First-principles data

interstitial O near the interface of Al2O3 on Al0.25Ga0.75N(0001), 5.9 Å into the Al0.25Ga0.75N from interface 1, the Ga face, (0001), of Al0.25Ga0.75N against Al2O3, bonded to 1 Al + 3 Ga at charge +2, bonded to 1 Al + 2 Ga at charge -2
functional: r2SCAN
remark: one site in one model; a metastable level in HSE06; the same calculation in HSE06 missed its lab check
(0/-1) charge transition level above the VBM of Al₀.₂₅Ga₀.₇₅N: 2.74 eV

monoclinic ZrO₂(-111) hydroxylated to 4.5 bridged OH groups/nm², C atom (bonded to 3 H and C; one of 4 alike) of intact adsorbed Si(OEt)4, 0.75 nm⁻² coverage
functional: PBEsol ΔSCF on r²SCAN+rVV10 geometries
remark: not checked against measurements; a bond of the surface opens
ΔE_B(C 1s) versus C bonded to 3 H and C in Si(OEt)4 vapour: -0.51 eV

beta-trisilicon tetranitride, defect pair of C on the N site and a N vacancy, N sites with 3 Si ligands, mean bond length 1.74 Å, and 3 Si ligands, mean bond length 1.74 Å, net spin moment 0 μB when the charge is -2 and 1 μB when it is -3
functional: HISS
remark: the pair isn't bound at some charges; such values missed their lab check
emission linewidth at 0 K for hole capture by the -3 charge state: 0.63 eV

substitutional Cl at the Σ5(310)[001] symmetric tilt grain boundary in fcc Cu, one chlorine atom for every 0.20 nm² of grain boundary, elongated normal to it at 0 K with transverse dimensions constrained, 40-site bicrystal of least width 3.6 Å, boundaries separated by 12 Å, strain based on the clean bicrystal's length, positive values tensile
functional: PBEsol
remark: not fully relaxed
normal component of stress at 13.5% extension: 5.3 GPa
normal component of stress at 15% extension: 7.5 GPa

the reaction SiH2I2* → SiHI2* + H* on Ni-terminated δ-Ni2Si(100) (axes b < a < c) precovered with 22.9 Ni per nm², 1.05 nm² cell
functional: optB88-vdW//rev-vdW-DF2
remark: the same calculation in rev-vdW-DF2 missed its lab check on clean surfaces' barriers; it may split as it lands; the saddle is mainly another motion than the bond's breaking; further bonds break past the saddle
reaction barrier measured from the adsorbed reactant: 0.07 eV

Al₂O₃(1-102) (α phase, hydroxylated, terminal OH: 4.1 nm⁻², bridging OH: 4.1 nm⁻²), Si atom (in ClH2Si; bonded to 2 H and Cl, and to O of the surface) of reacted SiH2Cl2 (split into ClH2Si (on O) and Cl (on Al)), 0.82 nm⁻² coverage
functional: HSE06 ΔSCF on r²SCAN+rVV10 geometries
remark: its lab check passed, but had no case like this; other products may be lower
Si 2p3/2 binding energy (referenced to the vacuum level of the adsorbate-free surface, calibrated to one measured line): 108.27 eV

antiferrodistortive strontium titanium trioxide, Mn on the Ti site, charge 0, spin 3/2, about C1 symmetry, nucleus: O with 1 Mn at 1.86 Å, 1 Ti at 2.07 Å and 4 Sr at 2.68 to 2.76 Å, 1.86 Å from the atom with the most spin, mean of 2 alike
functional: HSE06
remark: some of the distortion may be the host's own; its structure isn't quite that of the measured centre
smallest-magnitude principal value of the ¹⁷O hyperfine tensor: -4.27 MHz
¹⁷O HFC principal value A_ii (second largest in magnitude): -4.52 MHz
¹⁷O HFC principal value A_ii (greatest in magnitude): 9.00 MHz
core correction A_1c to the ¹⁷O Fermi-contact hyperfine coupling: 0.67 MHz

hexagonal La2O3 [P-3m1], Ti on La's site, net spin 0 μB at charge +1 and 1 μB at charge 0
functional: HSE06
remark: such values missed their lab check
energy released on relaxing charge state +1 from the equilibrium geometry of charge state 0 to its own: 1.49 eV
Huang–Rhys factor for lattice relaxation after the charge-state change 0 → +1, evaluated in charge state +1: 34
effective vibrational energy ħΩ of the charge +1 state along the +1/0 configuration coordinate: 40 meV
effective vibrational energy ħΩ of the charge 0 state along the +1/0 configuration coordinate: 35 meV

3C-carborundum, defect pair of Al on the Si site and B on the Si site, 3C polytype, charge -1, spin 1/2, about Cs symmetry, nucleus: B with 4 C at 1.69 to 1.86 Å, part of the defect, 1.69 Å from the atom with the most spin
functional: r²SCAN on HSE06 geometries
C_Q(¹¹B): 1.06 MHz
site spin magnetisation (Voronoi-cell integration): 0.004 electrons

gallium mononitride (GaN), defect pair of Fe on the Ga site and In on the Ga site, charge 0, spin 5/2, about Cs symmetry, nucleus: Ga with 4 N at 1.94 to 1.96 Å, 3.19 Å from the atom with the most spin, mean of 2 alike
functional: HSE06
site spin magnetisation (Voronoi-cell integration): 0.009 electrons
site-projected net spin of s character (PAW sphere): 0.002 electrons
atomic p spin population ρ_p (PAW sphere): 0.004 electrons
integrated d spin density inside the atomic PAW sphere: 0.004 electrons

monoclinic hafnium(IV) oxide, defect pair of S on the O site and W on the Hf site, charge 0, spin 1, on the O site with 3 Hf at a mean 2.08 Å, about C1 symmetry, nucleus: W with 6 O at 2.07 to 2.18 Å and 1 S at 2.28 Å, part of the defect and with the most spin
functional: r²SCAN on HSE06 geometries
site spin magnetisation (Voronoi-cell integration): 1.432 electrons

amorphous GaZnO_x (Ga/Zn = 1/2), Zn atom (bonded to 5 O at 1.94 to 2.43 Å), no defects, quench #6
functional: HSE06 on r²SCAN geometries
remark: such values missed their lab check; a learned potential made the glass
⁶⁷Zn quadrupolar coupling constant C_Q: 15.7 MHz

N₂H₄* → 2 NH₂* on Cl-precovered Mo(321) (7.2 Cl/nm²), cell cross-section 1.11 nm^2
functional: optB88-vdW//rev-vdW-DF2
remark: the same calculation in rev-vdW-DF2 missed its lab check on clean surfaces' barriers
reaction barrier measured from the adsorbed reactant: 0.55 eV
E_a,rev (from separately adsorbed products): 3.20 eV
E_TS(covered) − E_TS(clean), both relative to the gas phase: 0.47 eV

F dopant at the O site of amorphous Ga-Zn-O with cation ratio Ga:Zn = 1:5, on O site, pre-defect bond distances 1.87 Å to Ga and 2.02/2.03/2.12 Å to Zn, E_C − E_F = 0, w.r.t. ½F₂ and ½O₂
functional: HISS
remark: a learned potential made the glass; not checked against measurements; one site in one model; includes a lasting rearrangement of the glass
defect formation energy, q = +1: -0.57 eV

amorphous InGaZnO₄ quenched at 270 K/ps, O atom (bonded to 1 In, 1 Ga and 1 Zn; 3.60 Å from the defect) at interstitial H (charge +1; as a hydroxyl; nearest metals Zn at 2.6 Å, In at 2.6 Å, In at 2.7 Å, Zn at 2.9 Å and Ga at 3.2 Å)
functional: LAK on r²SCAN geometries
remark: such values missed their lab check; a learned potential made the glass; includes a lasting rearrangement of the glass
¹⁷O quadrupole coupling constant (C_Q): 4.85 MHz

ordered In₀.₂₅Al₀.₇₅P [P-43m], Pb on the Al site, atomically ordered alloy, growth limit most favourable to defect formation, lead and aluminum chemical potentials of -0.04 and -1.44 eV, respectively, measured from the elements
functional: r²SCAN with HSE06 band edges
remark: not checked against measurements
formation energy at the VBM for charge state +1: -0.34 eV
formation energy at the VBM for charge state -1: 3.43 eV

germanium (Ge), defect pair of a substitutional Sb dopant and F in an interstitial position, at the measured lattice, charge 0, atom: Ge with 3 Ge at 2.43 to 2.46 Å, 1 Sb at 2.62 Å and 1 F at 2.92 Å, 2.6 Å from the defect
functional: PBEsol ΔSCF on r²SCAN geometries
remark: such values missed their lab check; one k-point can split like atoms by about 0.3 eV
ΔE_B(Ge 2p) relative to the perfect crystal: 0.08 eV

boron nitride (BN) [F-43m], Fe in an interstitial position, charge state +1, 1 unpaired electron, free-carrier scattering neglected, defect concentration 1 × 10²⁰ cm⁻³
functional: HSE06 (partly with r²SCAN force constants) + T-matrix and Boltzmann transport
remark: the same calculation in r2SCAN missed its lab check on dopants that give free carriers; the defect's scattering is probably a little low; leaves out scattering by the defect's spin or reorientation; from a small supercell, whose images affect the defect strongly; rough, as a distortion around the defect is nearly unstable
phonon thermal conductivity at room temperature including only the defect's force-constant perturbation and not its mass: 225 W/(m K)

Si on C's site near the interface of SiO2 on the polar faces of 4H-SiC (model 3), 6.4 Å into the 4H-SiC from interface 1, the Si face, (0001), of 4H-SiC against SiO2, at a site bonded to 4 Si, Fermi level at the VBM of 4H-SiC, against Si and graphite
functional: HSE06
remark: one site in one model; not checked against measurements
formation energy (q = +2): 3.93 eV
formation energy (q = +1): 3.73 eV
formation energy (q = 0): 4.09 eV

wurtzite AlN with Zn on 8.33% of the cation sites and Zr on 8.33% of the cation sites, (0001) film at -3% biaxial strain, one quasi-random Al40Zn4Zr4N48 cell, lowest unconstrained path found for polarization reversal in 48 formula units
functional: PBEsol
remark: not checked against measurements
transition-state energy for polarization switching, relative to the initial polar state: 95.9 meV per formula unit

ordered Hf₀.₅Zr₀.₅O₂ [Pc], defect pair of N on the O site and Y on the Zr site, polar orthorhombic phase, Hf and Zr in alternate (001) planes, charge +2, on the O site with 2 Hf at 2.04 to 2.13 Å and 1 Zr at 2.17 Å, atom: N with 2 O at 1.47 to 1.48 Å and 2 Hf at 2.11 to 2.27 Å, part of the defect
functional: r2SCAN
net Bader charge on N in the ground state: -0.27 e

an intermediate of the gas-phase ligand exchange Ta(CH3)2Br3 + Al(CH3)3 → Ta(CH3)3Br2 + Al(CH3)2Br, singlet, with both the old and the new bonds
functional: PW6B95-D3(BJ)//ωB97X-D3(BJ)
remark: not checked against measurements
ΔH_298 with respect to the isolated reactants: -37.9 kJ mol⁻¹

amorphous In-Ga-Zn oxide (In:Ga:Zn = 1:4:1), O atom (bonded to 1 In and 2 Ga at 1.84 to 2.15 Å), defect-free, quenched sample 4
functional: r2SCAN
remark: such values missed their lab check; a learned potential made the glass
¹⁷O quadrupole coupling constant (C_Q): 5.75 MHz
electric field gradient asymmetry parameter: 0.49

reaction [NiBr(H₂O)₅]⁺ + Br⁻ ⇌ [NiBr₂(H₂O)₄] + H₂O in aqueous solution
functional: r²SCAN-D4/SMD//B3LYP-D4 with no outer waters
remark: the same calculation in ωB97M-V/SMD missed its lab check; the method's mean absolute error on like measurements is 10.1 log units
common logarithm of the equilibrium binding constant at 25 °C: 4.5